Relaxed structures from a DFT study of these cases:
- tricarbonyl(trimethylenemethane)ruthenium adsorbed on a full inhibitor layer of benzoic acid (bound by PhCOOH → C7H5O2* + ½ H2; 1.9 per nm²) on bare Ru(0001)
- the reaction Ru(tmm)(CO)3 → Ru(tmm)(CO)2* + CO* (Ru(tmm)(CO)3 = tricarbonyl(trimethylenemethane)ruthenium) at a full inhibitor layer of benzoic acid (bound by PhCOOH → C7H5O2* + ½ H2; 1.9 per nm²) on bare Ru(0001)
- the reaction [C7H5O2]* + Ru(tmm)(CO)3 → [C7H5O2]Ru(tmm)(CO)2* + CO (Ru(tmm)(CO)3 = tricarbonyl(trimethylenemethane)ruthenium) at a full inhibitor layer of benzoic acid (bound by PhCOOH → C7H5O2* + ½ H2; 1.9 per nm²) on bare Ru(0001)
- the reaction Ru(tmm)(CO)3 → C7H5O3Ru* + H* (by C-H scission; Ru(tmm)(CO)3 = tricarbonyl(trimethylenemethane)ruthenium) at a full inhibitor layer of benzoic acid (bound by PhCOOH → C7H5O2* + ½ H2; 1.9 per nm²) on bare Ru(0001)
- tricarbonyl(trimethylenemethane)ruthenium adsorbed on a full inhibitor layer of benzoic acid (bound by PhCOOH → C7H5O2* + ½ H2; 1.9 per nm²), less one molecule per cell, on bare Ru(0001)
- the reaction Ru(tmm)(CO)3 → Ru(tmm)(CO)2* + CO* (Ru(tmm)(CO)3 = tricarbonyl(trimethylenemethane)ruthenium) at a full inhibitor layer of benzoic acid (bound by PhCOOH → C7H5O2* + ½ H2; 1.9 per nm²), less one molecule per cell, on bare Ru(0001)

They can include metastable forms and reference structures, such as a clean host or a free molecule. Learned potentials proposed many of the starting structures, and made any amorphous part.

A slab (C28H21O9Ru101), relaxed in r2SCAN+rVV10 with the first 50 atoms held:
159
Lattice="13.485 0 0 -6.7425 11.6784 0 0 0 27.5" pbc="T T F"
Ru 0 1.557 6
Ru 2.697 1.557 6
Ru 5.394 1.557 6
Ru 8.091 1.557 6
Ru 10.788 1.557 6
Ru -1.349 3.893 6
Ru 1.348 3.893 6
Ru 4.045 3.893 6
Ru 6.742 3.893 6
Ru 9.439 3.893 6
Ru -2.697 6.229 6
Ru 0 6.229 6
Ru 2.697 6.229 6
Ru 5.394 6.229 6
Ru 8.091 6.229 6
Ru -4.046 8.564 6
Ru -1.349 8.564 6
Ru 1.348 8.564 6
Ru 4.045 8.564 6
Ru 6.742 8.564 6
Ru -5.394 10.9 6
Ru -2.697 10.9 6
Ru 0 10.9 6
Ru 2.697 10.9 6
Ru 5.394 10.9 6
Ru 1.348 0.779 8.126
Ru 4.045 0.779 8.126
Ru 6.742 0.779 8.126
Ru 9.439 0.779 8.126
Ru 12.136 0.779 8.126
Ru 0 3.114 8.126
Ru 2.697 3.114 8.126
Ru 5.394 3.114 8.126
Ru 8.091 3.114 8.126
Ru 10.788 3.114 8.126
Ru -1.349 5.45 8.126
Ru 1.348 5.45 8.126
Ru 4.045 5.45 8.126
Ru 6.742 5.45 8.126
Ru 9.439 5.45 8.126
Ru -2.697 7.786 8.126
Ru 0 7.786 8.126
Ru 2.697 7.786 8.126
Ru 5.394 7.786 8.126
Ru 8.091 7.786 8.126
Ru -4.046 10.121 8.126
Ru -1.349 10.121 8.126
Ru 1.348 10.121 8.126
Ru 4.045 10.121 8.126
Ru 6.742 10.121 8.126
Ru 5.397 1.562 10.225
Ru 1.339 3.892 10.249
Ru 6.746 3.877 10.248
Ru 9.432 3.866 10.211
Ru 2.705 6.249 10.24
Ru 5.394 6.229 10.238
Ru 8.079 6.25 10.228
Ru 4.057 8.546 10.223
Ru 6.751 8.572 10.243
Ru 2.689 10.897 10.23
Ru 5.415 10.91 10.232
Ru -0.012 1.569 10.289
Ru 2.683 1.569 10.253
Ru 8.083 1.56 10.27
Ru 10.785 1.556 10.259
Ru -1.349 3.894 10.272
Ru 4.047 3.888 10.265
Ru -2.673 6.236 10.253
Ru 0.011 6.243 10.256
Ru -4.04 8.558 10.268
Ru -1.356 8.56 10.251
Ru 1.355 8.557 10.267
Ru -5.386 10.912 10.251
Ru -2.69 10.884 10.251
Ru -0.008 10.902 10.265
Ru 9.413 5.427 12.248
Ru 4.079 10.109 12.231
Ru 9.414 0.717 12.327
Ru 1.322 0.778 12.309
Ru 4.025 0.759 12.293
Ru 6.729 0.771 12.333
Ru 2.694 3.125 12.289
Ru 10.71 3.146 12.334
Ru 1.443 5.429 12.291
Ru 4.087 5.478 12.258
Ru 6.76 5.456 12.257
Ru 8.101 7.755 12.267
Ru -4.078 10.107 12.321
Ru -1.332 10.096 12.289
Ru 1.345 10.124 12.266
Ru 6.763 10.105 12.28
Ru 12.106 0.76 12.355
Ru 0.011 3.149 12.369
Ru 5.393 3.142 12.36
Ru 8.105 3.117 12.364
Ru -1.361 5.468 12.366
Ru 5.48 7.726 12.422
Ru -2.735 7.799 12.423
Ru 0.047 7.841 12.417
Ru 2.751 7.813 12.381
H 12.027 2.4 13.231
C 9.462 3.821 13.847
H 9.146 4.983 13.93
C 3.857 2.227 14.342
C 5.547 9.449 14.318
C 2.57 0.038 14.396
C 5.108 0.089 14.369
O 9.554 0.24 14.402
O 11.819 0.44 14.437
O 1.467 0.697 14.396
C 3.852 0.786 14.408
C 0.505 4.757 14.428
O 1.766 5.057 14.388
C -0.428 5.911 14.432
C 3.094 8.993 14.437
C 4.184 9.947 14.369
O -4.148 10.423 14.433
C 4.003 11.398 14.389
C 6.362 0.789 14.489
C 6.327 2.221 14.522
C 5.096 2.944 14.512
O 0.096 3.545 14.489
C -1.834 5.756 14.524
C -2.695 6.932 14.516
C 4.761 7.136 14.491
C 0.144 7.244 14.502
C 3.384 7.599 14.506
C 5.836 8.068 14.539
C -2.138 8.234 14.514
C -0.694 8.383 14.507
H 6.337 10.184 14.533
H 2.92 2.736 14.594
H -2.219 4.743 14.643
H -1.674 10.719 14.64
H 4.941 6.122 14.835
H 2.135 9.36 14.791
H 7.224 0.287 14.919
H 7.211 2.735 14.865
H -3.711 6.824 14.871
H 2.686 6.897 14.936
H 1.121 7.33 14.936
H 6.819 7.782 14.897
H -2.753 9.045 14.883
H -0.27 9.301 14.904
H 5.064 3.934 14.951
C 9.332 3.52 15.264
H 10.915 2.052 15.377
H 8.082 5.242 15.714
C 10.147 2.562 15.942
C 8.59 4.383 16.151
H 9.696 1.979 16.739
Ru 10.706 4.527 16.833
H 8.035 3.92 16.963
C -0.923 4.094 17.185
C -2.699 6.362 17.436
O 0.135 3.815 17.505
O -2.687 7.422 17.866
C 10.161 3.884 18.475
O 9.813 3.484 19.49

A slab (C28H21O9Ru101), relaxed in r2SCAN+rVV10 with the first 50 atoms held:
159
Lattice="13.485 0 0 -6.7425 11.6784 0 0 0 27.5" pbc="T T F"
Ru 0 1.557 6
Ru 2.697 1.557 6
Ru 5.394 1.557 6
Ru 8.091 1.557 6
Ru 10.788 1.557 6
Ru -1.349 3.893 6
Ru 1.348 3.893 6
Ru 4.045 3.893 6
Ru 6.742 3.893 6
Ru 9.439 3.893 6
Ru -2.697 6.229 6
Ru 0 6.229 6
Ru 2.697 6.229 6
Ru 5.394 6.229 6
Ru 8.091 6.229 6
Ru -4.046 8.564 6
Ru -1.349 8.564 6
Ru 1.348 8.564 6
Ru 4.045 8.564 6
Ru 6.742 8.564 6
Ru -5.394 10.9 6
Ru -2.697 10.9 6
Ru 0 10.9 6
Ru 2.697 10.9 6
Ru 5.394 10.9 6
Ru 1.348 0.779 8.126
Ru 4.045 0.779 8.126
Ru 6.742 0.779 8.126
Ru 9.439 0.779 8.126
Ru 12.136 0.779 8.126
Ru 0 3.114 8.126
Ru 2.697 3.114 8.126
Ru 5.394 3.114 8.126
Ru 8.091 3.114 8.126
Ru 10.788 3.114 8.126
Ru -1.349 5.45 8.126
Ru 1.348 5.45 8.126
Ru 4.045 5.45 8.126
Ru 6.742 5.45 8.126
Ru 9.439 5.45 8.126
Ru -2.697 7.786 8.126
Ru 0 7.786 8.126
Ru 2.697 7.786 8.126
Ru 5.394 7.786 8.126
Ru 8.091 7.786 8.126
Ru -4.046 10.121 8.126
Ru -1.349 10.121 8.126
Ru 1.348 10.121 8.126
Ru 4.045 10.121 8.126
Ru 6.742 10.121 8.126
Ru 5.396 1.561 10.226
Ru 1.339 3.892 10.249
Ru 6.746 3.876 10.247
Ru 9.431 3.866 10.211
Ru 2.705 6.249 10.24
Ru 5.394 6.229 10.238
Ru 8.079 6.25 10.227
Ru 4.057 8.546 10.223
Ru 6.751 8.572 10.244
Ru 2.688 10.896 10.23
Ru 5.415 10.91 10.232
Ru -0.012 1.569 10.289
Ru 2.684 1.569 10.253
Ru 8.083 1.559 10.269
Ru 10.785 1.555 10.259
Ru -1.349 3.895 10.272
Ru 4.046 3.888 10.264
Ru -2.672 6.236 10.253
Ru 0.01 6.243 10.257
Ru -4.039 8.558 10.268
Ru -1.356 8.559 10.252
Ru 1.355 8.557 10.268
Ru -5.386 10.912 10.251
Ru -2.69 10.884 10.252
Ru -0.008 10.902 10.266
Ru 9.414 5.427 12.247
Ru 4.078 10.109 12.231
Ru 9.414 0.717 12.327
Ru 1.322 0.777 12.309
Ru 4.026 0.76 12.294
Ru 6.729 0.771 12.334
Ru 2.694 3.125 12.288
Ru 10.71 3.146 12.332
Ru 1.444 5.429 12.291
Ru 4.087 5.477 12.257
Ru 6.759 5.457 12.257
Ru 8.101 7.754 12.267
Ru -4.078 10.106 12.321
Ru -1.331 10.095 12.289
Ru 1.344 10.124 12.267
Ru 6.762 10.105 12.28
Ru 12.106 0.759 12.353
Ru 0.012 3.149 12.368
Ru 5.394 3.143 12.362
Ru 8.106 3.117 12.362
Ru -1.362 5.466 12.368
Ru 5.48 7.726 12.423
Ru -2.736 7.799 12.424
Ru 0.045 7.842 12.42
Ru 2.751 7.812 12.38
H 12.028 2.4 13.227
C 9.459 3.819 13.846
H 9.127 4.976 13.925
C 3.853 2.228 14.341
C 5.546 9.449 14.318
C 2.57 0.037 14.398
C 5.11 0.095 14.373
O 9.558 0.244 14.405
O 11.823 0.44 14.436
O 1.467 0.695 14.397
C 3.851 0.787 14.409
C 0.506 4.756 14.427
O 1.765 5.058 14.39
C -0.43 5.909 14.432
C 3.093 8.997 14.435
C 4.184 9.95 14.369
O -4.146 10.423 14.435
C 4.006 11.401 14.39
C 6.363 0.798 14.488
C 6.323 2.232 14.519
C 5.089 2.949 14.513
O 0.098 3.544 14.488
C -1.836 5.752 14.532
C -2.699 6.928 14.514
C 4.756 7.138 14.492
C 0.14 7.242 14.504
C 3.38 7.602 14.504
C 5.833 8.067 14.54
C -2.143 8.23 14.515
C -0.699 8.381 14.509
H 6.338 10.182 14.533
H 2.913 2.734 14.592
H -2.222 4.735 14.614
H -1.668 10.724 14.643
H 4.934 6.123 14.837
H 2.134 9.366 14.788
H 7.225 0.3 14.922
H 7.205 2.749 14.863
H -3.716 6.82 14.868
H 2.681 6.901 14.936
H 1.117 7.33 14.939
H 6.815 7.78 14.898
H -2.758 9.041 14.885
H -0.277 9.298 14.908
H 5.053 3.937 14.956
C 9.351 3.526 15.267
H 10.938 2.061 15.36
H 8.108 5.25 15.726
C 10.18 2.574 15.935
C 8.623 4.394 16.16
H 9.744 1.995 16.744
Ru 10.755 4.542 16.817
H 8.085 3.938 16.985
C -0.88 4.094 17.169
C -2.643 6.373 17.43
O 0.174 3.802 17.493
O -2.617 7.43 17.862
C 10.221 3.903 18.463
O 9.881 3.505 19.482

A slab (C28H21O9Ru101), relaxed in r2SCAN+rVV10 with the first 50 atoms held:
159
Lattice="13.485 0 0 -6.7425 11.6784 0 0 0 27.5" pbc="T T F"
Ru 0 1.557 6
Ru 2.697 1.557 6
Ru 5.394 1.557 6
Ru 8.091 1.557 6
Ru 10.788 1.557 6
Ru -1.349 3.893 6
Ru 1.348 3.893 6
Ru 4.045 3.893 6
Ru 6.742 3.893 6
Ru 9.439 3.893 6
Ru -2.697 6.229 6
Ru 0 6.229 6
Ru 2.697 6.229 6
Ru 5.394 6.229 6
Ru 8.091 6.229 6
Ru -4.046 8.564 6
Ru -1.349 8.564 6
Ru 1.348 8.564 6
Ru 4.045 8.564 6
Ru 6.742 8.564 6
Ru -5.394 10.9 6
Ru -2.697 10.9 6
Ru 0 10.9 6
Ru 2.697 10.9 6
Ru 5.394 10.9 6
Ru 1.348 0.779 8.126
Ru 4.045 0.779 8.126
Ru 6.742 0.779 8.126
Ru 9.439 0.779 8.126
Ru 12.136 0.779 8.126
Ru 0 3.114 8.126
Ru 2.697 3.114 8.126
Ru 5.394 3.114 8.126
Ru 8.091 3.114 8.126
Ru 10.788 3.114 8.126
Ru -1.349 5.45 8.126
Ru 1.348 5.45 8.126
Ru 4.045 5.45 8.126
Ru 6.742 5.45 8.126
Ru 9.439 5.45 8.126
Ru -2.697 7.786 8.126
Ru 0 7.786 8.126
Ru 2.697 7.786 8.126
Ru 5.394 7.786 8.126
Ru 8.091 7.786 8.126
Ru -4.046 10.121 8.126
Ru -1.349 10.121 8.126
Ru 1.348 10.121 8.126
Ru 4.045 10.121 8.126
Ru 6.742 10.121 8.126
Ru 5.4 1.563 10.219
Ru 6.75 3.892 10.247
Ru -2.706 6.23 10.223
Ru 0.013 6.237 10.238
Ru 5.389 6.221 10.245
Ru 8.088 6.236 10.247
Ru 4.049 8.555 10.22
Ru -2.696 10.882 10.233
Ru 2.681 10.908 10.234
Ru 5.412 10.9 10.245
Ru 0.004 1.557 10.277
Ru 2.682 1.567 10.251
Ru 8.084 1.564 10.26
Ru 10.788 1.552 10.259
Ru -1.353 3.877 10.25
Ru 1.345 3.896 10.262
Ru 4.045 3.891 10.274
Ru 9.446 3.892 10.275
Ru 2.709 6.231 10.262
Ru -4.047 8.557 10.265
Ru -1.347 8.555 10.263
Ru 1.357 8.565 10.264
Ru 6.744 8.567 10.274
Ru -5.389 10.904 10.27
Ru -0.006 10.903 10.262
Ru 1.335 0.776 12.34
Ru 4.033 0.768 12.261
Ru 6.752 0.761 12.342
Ru 9.424 0.795 12.32
Ru 12.132 0.786 12.304
Ru 0.019 3.111 12.313
Ru 2.704 3.143 12.297
Ru 8.078 3.136 12.292
Ru 10.762 3.103 12.301
Ru -1.332 5.441 12.283
Ru 6.746 5.449 12.278
Ru 1.378 5.454 12.323
Ru 4.078 5.451 12.294
Ru -2.686 7.794 12.34
Ru 0.003 7.82 12.299
Ru 2.686 7.787 12.343
Ru 8.081 7.761 12.294
Ru -4.051 10.103 12.328
Ru -1.314 10.101 12.297
Ru 1.32 10.102 12.295
Ru 4.047 10.133 12.27
Ru 6.766 10.099 12.3
Ru 5.4 3.147 12.366
Ru 9.408 5.434 12.375
Ru 5.426 7.762 12.37
C 5.283 0.047 14.32
C 4.027 2.192 14.322
C -1.313 6.837 14.345
C 2.816 9.432 14.346
C 5.295 9.465 14.333
O 9.642 0.613 14.424
O 11.902 0.623 14.359
C 4.015 0.744 14.363
O 0.021 3.378 14.385
C -2.519 4.669 14.362
C 0.027 4.669 14.39
C -1.268 5.392 14.398
O 1.125 5.351 14.433
C 4.046 10.191 14.384
O -3.989 10.39 14.436
C -3.996 11.677 14.417
C 4.032 11.67 14.372
O 1.634 0.686 14.485
C 6.524 0.758 14.489
C 6.498 2.192 14.484
C 5.259 2.917 14.509
C 9.714 5.366 14.521
C -3.782 6.8 14.489
C 4.084 7.315 14.485
C -2.558 7.552 14.486
C 2.822 8 14.492
C 5.324 8.035 14.512
H 3.084 2.691 14.578
H 11.008 3.605 14.628
H -0.386 7.365 14.59
H 1.898 9.968 14.602
H 6.2 10.034 14.58
H -1.484 10.66 14.571
H 7.404 2.703 14.806
H 4.082 6.274 14.807
H 8.805 7.32 14.818
H 7.389 0.261 14.911
H 1.966 7.492 14.917
H -2.572 8.547 14.915
H 5.229 3.898 14.966
H 8.881 4.842 14.974
H 6.19 7.588 14.983
O 0.081 9.294 16.482
C -0.587 1.63 16.682
H 2.919 3.122 16.651
Ru 1.128 0.846 16.763
O 11.896 2.173 16.839
H 4.035 0.882 16.899
C -6.127 10.723 16.861
C -0.878 9.547 17.019
O 7.081 9.616 17.044
C 2.162 2.776 17.346
C 3.232 0.6 17.573
H 1.488 3.536 17.723
H -3.356 11.364 18.131
C 2.436 1.634 18.151
C 1.29 1.146 18.879
H 0.589 1.868 19.282
H 1.393 0.232 19.451

A slab (C27H21O8Ru101), relaxed in r2SCAN+rVV10 with the first 50 atoms held:
157
Lattice="13.485 0 0 -6.7425 11.6784 0 0 0 27.5" pbc="T T F"
Ru 0 1.557 6
Ru 2.697 1.557 6
Ru 5.394 1.557 6
Ru 8.091 1.557 6
Ru 10.788 1.557 6
Ru -1.349 3.893 6
Ru 1.348 3.893 6
Ru 4.045 3.893 6
Ru 6.742 3.893 6
Ru 9.439 3.893 6
Ru -2.697 6.229 6
Ru 0 6.229 6
Ru 2.697 6.229 6
Ru 5.394 6.229 6
Ru 8.091 6.229 6
Ru -4.046 8.564 6
Ru -1.349 8.564 6
Ru 1.348 8.564 6
Ru 4.045 8.564 6
Ru 6.742 8.564 6
Ru -5.394 10.9 6
Ru -2.697 10.9 6
Ru 0 10.9 6
Ru 2.697 10.9 6
Ru 5.394 10.9 6
Ru 1.348 0.779 8.126
Ru 4.045 0.779 8.126
Ru 6.742 0.779 8.126
Ru 9.439 0.779 8.126
Ru 12.136 0.779 8.126
Ru 0 3.114 8.126
Ru 2.697 3.114 8.126
Ru 5.394 3.114 8.126
Ru 8.091 3.114 8.126
Ru 10.788 3.114 8.126
Ru -1.349 5.45 8.126
Ru 1.348 5.45 8.126
Ru 4.045 5.45 8.126
Ru 6.742 5.45 8.126
Ru 9.439 5.45 8.126
Ru -2.697 7.786 8.126
Ru 0 7.786 8.126
Ru 2.697 7.786 8.126
Ru 5.394 7.786 8.126
Ru 8.091 7.786 8.126
Ru -4.046 10.121 8.126
Ru -1.349 10.121 8.126
Ru 1.348 10.121 8.126
Ru 4.045 10.121 8.126
Ru 6.742 10.121 8.126
Ru 5.4 1.563 10.219
Ru 6.751 3.892 10.248
Ru -2.706 6.23 10.223
Ru 0.014 6.237 10.237
Ru 5.389 6.222 10.246
Ru 8.088 6.236 10.248
Ru 4.049 8.556 10.22
Ru -2.697 10.882 10.233
Ru 2.681 10.909 10.234
Ru 5.412 10.9 10.245
Ru 0.005 1.556 10.277
Ru 2.682 1.567 10.25
Ru 8.084 1.564 10.261
Ru 10.788 1.552 10.26
Ru -1.353 3.877 10.25
Ru 1.345 3.896 10.261
Ru 4.046 3.892 10.274
Ru 9.446 3.892 10.275
Ru 2.709 6.232 10.262
Ru -4.047 8.557 10.266
Ru -1.348 8.554 10.263
Ru 1.357 8.565 10.264
Ru 6.744 8.567 10.274
Ru -5.388 10.905 10.271
Ru -0.006 10.904 10.262
Ru 1.336 0.776 12.34
Ru 4.035 0.768 12.258
Ru 6.75 0.76 12.344
Ru 9.425 0.794 12.321
Ru 12.133 0.786 12.305
Ru 0.019 3.112 12.313
Ru 2.704 3.144 12.297
Ru 8.077 3.135 12.293
Ru 10.763 3.104 12.302
Ru -1.332 5.442 12.278
Ru 6.746 5.449 12.279
Ru 1.377 5.455 12.323
Ru 4.078 5.453 12.294
Ru -2.685 7.794 12.341
Ru 0.004 7.819 12.298
Ru 2.686 7.789 12.344
Ru 8.082 7.761 12.294
Ru -4.048 10.105 12.329
Ru -1.315 10.101 12.296
Ru 1.32 10.103 12.294
Ru 4.048 10.133 12.267
Ru 6.766 10.1 12.301
Ru 5.4 3.148 12.37
Ru 9.408 5.434 12.377
Ru 5.427 7.763 12.373
C 5.296 0.063 14.34
C 4.031 2.204 14.316
C 5.3 9.461 14.33
C 2.758 0.007 14.419
O 9.645 0.608 14.424
O 11.905 0.618 14.361
C 4.026 0.754 14.366
O 0.02 3.382 14.382
C -2.522 4.667 14.36
C 0.024 4.673 14.389
C -1.272 5.393 14.398
O 1.121 5.356 14.432
C -1.321 6.837 14.353
C 2.821 9.425 14.356
C 4.049 10.186 14.385
O -3.975 10.399 14.437
C 4.035 11.665 14.374
O 1.644 0.691 14.484
C 6.532 0.781 14.495
C 6.5 2.215 14.486
C 5.259 2.934 14.512
C 9.71 5.362 14.523
C -3.787 6.795 14.491
C 4.092 7.31 14.487
C -2.565 7.549 14.49
C 2.829 7.994 14.495
C 5.33 8.032 14.515
H 3.086 2.7 14.571
H 11.007 3.603 14.627
H -0.396 7.367 14.599
H 1.902 9.961 14.608
H 6.204 10.031 14.578
H -1.461 10.68 14.604
H 7.405 2.731 14.806
H 4.091 6.27 14.809
H 8.798 7.313 14.818
H 7.404 0.292 14.912
H 1.972 7.479 14.911
H -2.58 8.546 14.914
H 5.223 3.917 14.967
H 8.877 4.836 14.973
H 6.198 7.585 14.983
C -0.573 1.667 16.669
H 2.974 3.091 16.662
Ru 1.128 0.854 16.759
O 11.915 2.22 16.82
H 4.035 0.829 16.916
C -6.169 10.746 16.866
O 7.005 9.651 17.069
C 2.201 2.762 17.347
C 3.221 0.564 17.582
H 1.541 3.537 17.72
H -3.389 11.327 18.146
C 2.443 1.614 18.156
C 1.283 1.152 18.876
H 0.595 1.888 19.275
H 1.362 0.235 19.449

A slab (C21H16O7Ru101), relaxed in r2SCAN+rVV10 with the first 50 atoms held:
145
Lattice="13.485 0 0 -6.7425 11.6784 0 0 0 25" pbc="T T F"
Ru 0 1.557 6
Ru 2.697 1.557 6
Ru 5.394 1.557 6
Ru 8.091 1.557 6
Ru 10.788 1.557 6
Ru -1.349 3.893 6
Ru 1.348 3.893 6
Ru 4.045 3.893 6
Ru 6.742 3.893 6
Ru 9.439 3.893 6
Ru -2.697 6.229 6
Ru 0 6.229 6
Ru 2.697 6.229 6
Ru 5.394 6.229 6
Ru 8.091 6.229 6
Ru -4.046 8.564 6
Ru -1.349 8.564 6
Ru 1.348 8.564 6
Ru 4.045 8.564 6
Ru 6.742 8.564 6
Ru -5.394 10.9 6
Ru -2.697 10.9 6
Ru 0 10.9 6
Ru 2.697 10.9 6
Ru 5.394 10.9 6
Ru 1.348 0.779 8.126
Ru 4.045 0.779 8.126
Ru 6.742 0.779 8.126
Ru 9.439 0.779 8.126
Ru 12.136 0.779 8.126
Ru 0 3.114 8.126
Ru 2.697 3.114 8.126
Ru 5.394 3.114 8.126
Ru 8.091 3.114 8.126
Ru 10.788 3.114 8.126
Ru -1.349 5.45 8.126
Ru 1.348 5.45 8.126
Ru 4.045 5.45 8.126
Ru 6.742 5.45 8.126
Ru 9.439 5.45 8.126
Ru -2.697 7.786 8.126
Ru 0 7.786 8.126
Ru 2.697 7.786 8.126
Ru 5.394 7.786 8.126
Ru 8.091 7.786 8.126
Ru -4.046 10.121 8.126
Ru -1.349 10.121 8.126
Ru 1.348 10.121 8.126
Ru 4.045 10.121 8.126
Ru 6.742 10.121 8.126
Ru 2.683 1.569 10.245
Ru 5.404 1.567 10.222
Ru -1.351 3.879 10.242
Ru -2.703 6.23 10.22
Ru 0.019 6.244 10.246
Ru 5.392 6.229 10.247
Ru 1.363 8.56 10.25
Ru 4.032 8.576 10.206
Ru -2.694 10.882 10.237
Ru 0.004 1.559 10.273
Ru 8.088 1.563 10.271
Ru 10.791 1.561 10.255
Ru 1.339 3.894 10.26
Ru 4.046 3.891 10.268
Ru 6.75 3.892 10.26
Ru 9.444 3.892 10.269
Ru 2.711 6.227 10.253
Ru 8.091 6.233 10.255
Ru -4.047 8.558 10.261
Ru -1.342 8.56 10.256
Ru 6.743 8.567 10.258
Ru -5.389 10.909 10.259
Ru -0.004 10.914 10.258
Ru 2.71 10.891 10.269
Ru 5.38 10.878 10.269
Ru 1.343 0.776 12.32
Ru 4.034 0.775 12.27
Ru 6.754 0.775 12.347
Ru 9.444 0.808 12.295
Ru 12.126 0.77 12.292
Ru 0.003 3.106 12.324
Ru 2.702 3.146 12.296
Ru 8.101 3.115 12.302
Ru 10.755 3.093 12.298
Ru -1.335 5.445 12.271
Ru 6.739 5.448 12.317
Ru 9.425 5.434 12.346
Ru 1.376 5.452 12.325
Ru 4.04 5.457 12.288
Ru -2.684 7.803 12.339
Ru 0.007 7.811 12.283
Ru 8.096 7.796 12.28
Ru -4.048 10.107 12.325
Ru -1.336 10.115 12.28
Ru 1.316 10.114 12.311
Ru 6.773 10.09 12.285
Ru 5.397 3.136 12.36
Ru 2.715 7.771 12.389
Ru 5.45 7.808 12.365
Ru 4.092 10.213 12.473
C 2.294 8.81 14.012
C 5.633 6.965 14.081
H 12.004 0.603 14.24
C 4.4 11.526 14.209
C 5.26 0.094 14.344
C 3.96 2.212 14.34
C -2.574 4.735 14.344
C 2.707 0 14.389
O 1.59 0.648 14.405
C 3.977 0.765 14.384
O -0.049 3.384 14.409
C -0.021 4.676 14.39
O 1.087 5.34 14.42
C -1.303 5.426 14.388
C -1.314 6.872 14.353
O 1.318 9.444 14.44
O -3.99 10.386 14.432
H 10.24 0.423 14.494
C 6.489 0.832 14.493
C 6.428 2.271 14.485
C 5.176 2.966 14.51
C 9.67 5.455 14.49
C -3.788 6.891 14.458
C -2.544 7.607 14.489
H 3.009 2.698 14.596
H 10.927 3.67 14.599
O 6.263 6.072 14.613
H -0.378 7.372 14.617
H -1.469 10.709 14.602
Ru 4.215 8.484 14.661
H 6.724 9.985 14.719
H 7.314 2.815 14.806
H 8.8 7.426 14.769
H 7.34 0.336 14.946
H 5.129 3.96 14.938
H 8.814 4.962 14.937
H -2.538 8.607 14.906
C 4.684 10.532 15.277
C 5.886 9.774 15.389
H 2.651 10.479 16.033
C 3.976 7.314 16.109
C 3.647 10.063 16.124
H 6.19 9.435 16.372
O 3.815 6.583 16.982
H 3.915 9.699 17.108
